DFT results

Formula	System	Method	Remark	Energy relative to Ab Bc stacking [meV per unit cell]	Interlayer distance between facing atomic planes [angstrom]
parallel bilayer of boron phosphide midway between Ab Bc and Ab Ca stacking	site order: bottom to top, uppercase = anion	r2SCAN+rVV10	not checked against measurements	8.21	3.804